Simulation summary

We ran RPBE//r²SCAN+rVV10 on the reaction In* + HfCl4(g) → [1 Hf in In's place, with 1 Cl adsorbed]* + InCl3(g) at a top In atom (originally bonded to 5 O) on bare bixbyite In2O3(111) (1.78 nm² cell) (remark: not checked against measurements) and found that its ΔE_rxn of the conversion is -1.69 eV. We ran B2GP-PLYP-D3(BJ)//ωB97X-D3(BJ) on the gas-phase dissociative electron attachment e⁻ + C5Me5H → C10H15 (SMILES [CH2]C1=C(C)C(C)C(C)=C1C) + H⁻ (parent molecule: pentamethylcyclopentadiene) (remark: not checked against measurements) and found that its reaction threshold energy from thermochemistry at 0 K is 3.10 eV. When a Ga atom (bonded to 4 O; 3.05 Å from the defect) at interstitial H (charge +1; as a hydroxyl; nearest metals Ga at 2.4 Å, Ga at 2.6 Å, Zn at 2.6 Å, Zn at 2.9 Å and Ga at 3.0 Å) in amorphous InGaZnO4 of low density (5.53 g/cm³) is calculated with DFT-r2SCAN (remark: such values missed their lab check; a learned potential made the glass), the nuclear quadrupole coupling constant C_Q of ⁷¹Ga is 11.2 MHz and the quadrupolar asymmetry is 0.26. We ran r²SCAN+rVV10 on the etch step *WCl4 + *Cl → WCl5(g) (the W is an adatom, and takes Cl from the terrace) on W(110) with 3.5 Cl/nm² on the terrace (cell area 1.13 nm²) (remark: the open-shell product is less sure) and found that its ΔZPE for the step to the separated products is -0.03 eV. We ran r²SCAN+rVV10 on an N atom (bonded to 3 C; one of 2 alike) of gaseous tetramethylethylenediamine (tmeda) (isolated molecule) and found that its smallest bonded N–C distance is 1.45 Å and its d_max(N–C) is 1.46 Å. We ran DFT-r2SCAN on an In atom (bonded to 4 O; 3.79 Å from the defect) at an O vacancy (charge +2; the missing O was bonded to 2 In, 1 Ga and 1 Zn; nearest metals Zn at 2.2 Å, Ga at 2.4 Å, In at 2.4 Å, In at 2.6 Å and Zn at 3.5 Å) in amorphous mixed oxide of indium, gallium and zinc in the atomic proportions 2:1:1 (remark: such values missed their lab check, which had only other elements; a learned potential made the glass) and found that its ¹¹⁵In NQCC (C_Q) is -257 MHz and its quadrupolar asymmetry is 0.12. We ran r²SCAN+rVV10 on a rock-salt MgO supercell with 1 of its 16 Mg atoms replaced by Be ((111)-oriented film under +1% biaxial strain, space group Cm) (remark: not checked against measurements) and found that its effective coordination number of Be is 3, its maximum atomic displacement of Be relative to its ideal position is 0.64 Å and its maximum atomic displacement of O relative to its ideal position is 0.15 Å. We ran PBE0-D3(BJ)//ωB97X-D3(BJ) on the gas-phase ion-pair formation e⁻ + Si(CH2SiMe3)(OMe)3 → Si(OMe)3⁻ + CH2SiMe3⁺ (rearranged) + e⁻ (remark: not checked against measurements) and found that its reaction threshold energy from thermochemistry at 0 K is 9.15 eV. We ran r²SCAN+rVV10 on Br-covered Au(100) at a coverage of 17.8 Br atoms/nm², starting from the clean surface (cell area 1.34 nm²) (remark: a rebuilt layer, which a real surface needn't reach; this method missed its lab check on level shifts) and found that its electronic work function is 6.38 eV and its change in surface work function compared with the surface before modification is 1.26 eV. When lithium-doped ZrO₂, antipolar orthorhombic phase (Pbca), 6.25% of cation sites doped, 4.69% of oxygen sites vacant as compensation (no applied stress, one SQS realization with cell contents Zr₃₀Li₂O₆₁) is calculated with r²SCAN+rVV10, the cell volume divided by the number of cation sites is 33.69 Å^3. When a P atom (bonded to 3 H, and to Ni of the surface) of intact adsorbed PH3 on clean NiSi(010) slab (Miller indices referred to the Pnma cell with b shortest) (adsorbate coverage of 0.89 per nm²) is calculated with r²SCAN ΔSCF on r²SCAN+rVV10 geometries (remark: its lab check passed, but had no case like this; the thin slab distorts; the surface is metastable, as it has a lower form; at best metastable, as a reacted form is lower), the P 2p3/2 core-level binding energy relative to EF (calibrated against one experimental peak) is 130.86 eV. We ran r²SCAN-D4//ωB97X-D3(BJ) on the gas-phase dissociation RuMe(CO) → Ru(CO) + CH3 (remark: not checked against measurements) and found that its bond cleavage energy at 0 K is 2.26 eV. We ran PBE0-D3(BJ)//ωB97X-D3(BJ) on gaseous AlMeCl2 (name: dichloro(methyl)aluminium) and found that its vertical ionization potential is 10.89 eV and its AIE is 10.10 eV. When dissociative electron capture by gaseous MoO₂Cl₂(AsH₃) to give MoOCl₂(AsH₃) + O⁻ is calculated with PBE0-D3(BJ)//ωB97X-D3(BJ) (remark: not checked against measurements; a ground state's spin is unsure), the reaction threshold energy from thermochemistry at 0 K is 4.06 eV. We ran RPBE + dilute-defect thermodynamics on Al on Pt's site in PtAl (P213) (remark: not checked against measurements; may not be converged with the cell's size) and found that its effective E_f of the defect in stoichiometric material at low T is 2.13 eV. We ran DFT-r2SCAN on polar orthorhombic (Pca21) HfO2 with Gd on 6.25% of the cation sites and compensating vacancies on 1.56% of the O sites ((001) film at -1% biaxial strain, one quasi-random Hf30Gd2O63 cell, single domain, axis 1 the long one and 3 along the polarization as counted from fluorite) (remark: not checked against measurements) and found that its C44 is 92 GPa, its C55 is 87 GPa and its C66 is 128 GPa.